According to ωB97M-V/C-PCM//B3LYP-D4, the aqueous cleavage of the Si-O bond of Si-OH at a corner of the cage Si4O6, whose other corners bear H (a cluster model of SiO2) by HF with H3O⁺ (3 further explicit waters, etchant at 1 mol/L, its parts already together, associative path) (remark: this method missed its lab check) has a Gibbs energy barrier at 25 °C (largest rise from the reactants or any minimum reached first) of 67.0 kJ/mol and a log10 of the Eyring rate per bond in s⁻¹ (25 °C, 1 mol/L of preassociated etchant) of 1.1.

According to harmonic transition-state theory on optB88-vdW//rev-vdW-DF2, the loss of one Br atom from adsorbed MoBr3 to the Mo(110) surface, leaving MoBr2* and Br* (remark: the same calculation in rev-vdW-DF2 missed its lab check on barriers; no saddle, as the path falls straight to the products; a reactant or product has no intact minimum; further bonds break past the saddle) has a log10 of the backward rate constant in s⁻¹ (300 °C, per site at unit coverages) of 7.4.